Q: What does PBEsol ΔSCF on r²SCAN+rVV10 geometries give for a C atom (in C9H24HfN3; bonded to 2 H, N and C; one of 3 alike) of the adsorbed product of the step Si-H* + Hf(NEtMe)4 → Si-Hf(NEtMe)3* + HNEtMe on H/Si(111) (1 ML, one H on each top Si) (areal coverage of 0.87 per square nanometer) (remark: not checked against measurements; the product may have lower forms)?
A: The C 1s binding energy shift relative to C bonded to 2 H, N and C in gas-phase Hf(NEtMe)4 is 0.04 eV.

Task: estimate the ωB97M-V/SMD//B3LYP-D4 result for HF attack on Si(OH)3-OH in water with cleavage of the Si-O bond (no further explicit waters, etchant at 1 mol/L, associative path) (remark: this method missed its lab check).
Answer: gas-phase electronic energy component of the Gibbs free energy of activation at 25 °C 53.5 kJ/mol, continuum solvation contribution to the Gibbs energy of activation at 25 °C 0.3 kJ/mol, zero-point component ΔE_ZPE of the Gibbs activation energy at 25 °C 9.1 kJ/mol, ΔH‡_thermal (25 °C, excl. ZPE) -3.8 kJ/mol and −TΔS‡ at 25 °C 35.2 kJ/mol

Task: estimate the PBEsol on r²SCAN geometries result for Ru migration by the vacancy mechanism in Mo2N [I41/amd] (on Mo's site, paired with a vacancy of Mo, rich limits set by the pure elements or spontaneous vacancies, ignoring other compounds) (remark: the same calculation in r2SCAN missed its lab check; the host's order may not be its lowest; the perfect host can distort, which makes this less sure; may not be converged with the cell's size; a lower path may be missing; diffusion in real samples may be far faster).
Answer: activation energy of diffusion with equilibrium vacancies, Mo-rich 2.66 eV and activation energy of diffusion with equilibrium vacancies, N-rich 2.36 eV

Task: estimate the PBEsol (partly with r²SCAN force constants) + T-matrix and Boltzmann transport result for Zn_i in corundum (Al2O3) (defects of charge +2, no scattering by free electrons or holes, mean over crystal directions) (remark: the same calculation in r2SCAN missed its lab check on dopants that give free carriers; the defect's scattering is probably a little low).
Answer: κ_lat(300 K) at a defect concentration of 1×10¹⁷ cm⁻³ 36.4 W/(m K), lattice thermal conductivity κL (300 K, 1e18 defects/cm³) 36.3 W/(m K), κL at 300 K with 1 × 10¹⁹ defects/cm³ 35.0 W/(m K), κL at 300 K with 1 × 10²⁰ defects/cm³ 27.1 W/(m K) and 300 K lattice thermal conductivity at a defect density of 1E21 cm-3 13.6 W/(m K)

Q: What does DFT-HSE06 give for ZrIr3B4 [P63/m] (r2SCAN structure)?
A: The ballistic conductance per unit area across the (0001) plane is 0.529 ×10¹⁵ S/m², the ballistic conductance per unit area across the (10-10) plane is 0.288 ×10¹⁵ S/m², the ballistic conductance per unit area across the (11-20) plane is 0.289 ×10¹⁵ S/m² and the ballistic conductance per unit area across the (10-11) plane is 0.489 ×10¹⁵ S/m².

Task: estimate the CCSD(T)//PBE0-D3(BJ) result for the gas-phase reaction [GaMe2(NEtMe)]2 → 2 GaMe2(NEtMe) (remark: not checked against measurements).
Answer: dissociation enthalpy (T = 298 K) 196.6 kJ/mol

Task: estimate the BEEF-vdW on rev-vdW-DF2 geometries result for an ordered monolayer of the amine C8H19N (R-NH2 → RNH2*, R = octyl) on bare Cu(111) (5.21 molecules per nm², 2 per cell) (remark: this kind of calculation missed its lab check; such changes were mostly too negative; not every molecule is bonded to the surface).
Answer: work function difference (coated minus uncoated) -1.88 eV

Q: What does ωB97X-D3(BJ) give for gaseous Ta(SH)4⁺ (singlet, cation of: tetrakis(sulfanyl)tantalum)?
A: The Ta Hirshfeld charge is 0.57 e, the least positive Hirshfeld charge on one sulfanyl ligand is 0.08 e and the most positive Hirshfeld charge on one sulfanyl ligand is 0.14 e.

Task: estimate the r²SCAN ΔSCF on r²SCAN+rVV10 geometries result for a C atom (in C4H10NSi; bonded to 2 H and C, and to 2 Ru of the surface) of reacted SiH3(NEt2) (split into C4H10NSi (on Ru) and 3 × H (on Ru)) on clean (0001) surface of ruthenium (areal coverage of 0.99 per square nanometer) (remark: not checked against measurements; other products may be lower).
Answer: core-level C 1s binding-energy shift (relative to C bonded to 3 H and C in gaseous SiH3(NEt2), after adding the adsorbate-free surface's work function) -1.46 eV, initial-state part of the C 1s shift (relative to C bonded to 3 H and C in gaseous SiH3(NEt2), after adding the adsorbate-free surface's work function) 2.13 eV and final-state (screening) part of the C 1s shift (relative to C bonded to 3 H and C in gaseous SiH3(NEt2), after adding the adsorbate-free surface's work function) -3.59 eV

Task: estimate the ωB97M-V//ωB97X-D3(BJ) result for the gas-phase dissociative electron attachment e⁻ + AlH(OiPr) → AlH⁻ + OiPr (remark: not checked against measurements).
Answer: thermodynamic energy threshold E_thr at 0 K 3.26 eV

Task: estimate the scalar-relativistic CCSD(T) result for an isolated neutral W–Bi atom pair (lowest-lying state found, measured from the free-atom dissociation limit) (remark: not checked against measurements; lacks spin-orbit coupling, which matters here).
Answer: E_int at R = 2.2 Å -0.933 eV and E_int at R = 2.4 Å -2.133 eV

Q: What does LAK on r²SCAN geometries give for a Ga atom (bonded to 4 O; 2.93 Å from the defect) at an O vacancy holding two H (charge +2; as one H on metal and a hydroxyl; the missing O was bonded to 3 In and 1 Ga; nearest metals In at 2.1 Å, Ga at 2.1 Å, In at 2.4 Å, In at 2.6 Å and In at 3.3 Å) in amorphous oxide of In and Ga in the atomic ratio 2:1 (remark: such values missed their lab check; a learned potential made the glass)?
A: The ⁷¹Ga NMR quadrupolar coupling parameter C_Q is 17.3 MHz.

Task: estimate the ωB97X-D3(BJ) result for gaseous Sn(CH2SiMe3)Cl3⁺ (doublet, cation of: trichloro(trimethylsilylmethyl)tin) (remark: the ion is at best metastable).
Answer: zero-point energy 3.806 eV

Task: estimate the optB88-vdW//rev-vdW-DF2 result for the SiN* → N* + Si* step on silicon-terminated NbSi2(10-12) (remark: the same calculation in rev-vdW-DF2 missed its lab check).
Answer: activation barrier relative to the adsorbed reactant 1.03 eV

Q: What does ωB97M-V/SMD//B3LYP-D4 give for the oxidation of the Si–Ge bond in the SiGe cluster model SiH2(GeH3)-GeH3 by H2SO5 in aqueous solution (1 mol dm⁻³ preassociated etchant, 3 further water molecules treated explicitly, oxidation in one elementary step) (remark: this method missed its lab check; ωB97M-V's barriers for Ge and SiGe are far above those from measured etch rates)?
A: The Gibbs free energy barrier at 25 °C (largest rise from the reactants or any preceding minimum) is 136.8 kJ/mol and the log10 of the Eyring rate constant per bond (s⁻¹) at 25 °C and 1 M preassociated etchant is -11.2.

Q: What does RPBE + dilute-defect thermodynamics give for Mo5Si3 [I4/mcm, no. 140] (0.2 at.% Si-rich) (remark: the same calculation in r2SCAN missed its lab check on diffusion in compounds)?
A: The c-axis effective activation energy for diffusion mediated by Mo vacancies at 300 °C, E_f + Em is 2.36 eV, the c-axis effective activation energy for diffusion mediated by Si vacancies at 300 °C, E_f + Em is 3.16 eV, the Ea = E_f + Em for diffusion along [001] mediated by Mo antisite-vacancy pairs at 300 °C, effective value is 8.31 eV, the Ea = E_f + Em for diffusion along [001] mediated by Si antisite-vacancy pairs at 300 °C, effective value is 2.91 eV, the Ea,eff for Mo_i-mediated diffusion along [001] at 300 °C (formation + migration) is 7.14 eV and the Ea,eff for Si_i-mediated diffusion along [001] at 300 °C (formation + migration) is 3.87 eV.